First-principles data

[r2SCAN on r2SCAN+rVV10 geometries] pristine Ta(110), C atom (in CO; bonded to O, and to 4 Ta of the surface) of the adsorbed product of the step W(CO)5* → W(CO)4* + CO* (earlier: W(CO)6 dissociates at its bond to CO), 0.81 nm⁻² coverage (remark: the product may have lower forms): initial-state Bader charge of C (no core hole) = -0.40 e, Q_Bader of C (final state, incl. core-hole charge) = -0.82 e, adsorbate Bader electron gain in the core-hole state (overstates charge transfer) = 1.02
[LDA on PBEsol geometries] tetragonal MoSi₂ (space group I4/mmm), Mo randomly substituted for Si, 5.8 per 100 lattice sites, i.e. 9% of the Si sublattice, ferromagnetic initialization (remark: relaxed without spin): mean absolute value of the on-site magnetic moments mi = 0.00 Bohr magnetons, maximum magnitude of the on-site magnetic moment = 0.00 Bohr magnetons
[r2SCAN+rVV10] silanol-terminated SiO₂ (α-cristobalite, (101) face) with 4.9 single ≡Si–OH sites per nm², surface O atom (bonded to Si, and to Mo of the adsorbate; 0.3 Å below the adsorbate-free surface's top heavy atom) beside the adsorbed product of the step O-MoCl4* + H2O2 → O-MoCl3(OOH)* + HCl (earlier: MoCl5 binds at O-H and loses Cl as HCl), 0.61 nm⁻² coverage (remark: the product may have lower forms): O-Si bond distance = 1.66 Å, substrate–adsorbate bond distance d(O–Mo) = 1.83 Å
[LAK on r2SCAN geometries] a-InGaZnO (In:Ga:Zn = 10:1:1), O atom (bonded to 3 In; 3.05 Å from the defect) at an O vacancy holding one H (charge -1; as H on metal; the missing O was bonded to 3 In and 1 Ga; nearest metals In at 1.8 Å, Ga at 1.9 Å, In at 2.4 Å, In at 2.8 Å and In at 3.4 Å) (remark: such values missed their lab check; a learned potential made the glass; it may ionize in a larger cell; metals trap two of the electrons, and in HSE06 such forms are almost never as stable as charge +1): ¹⁷O C_Q = 4.06 MHz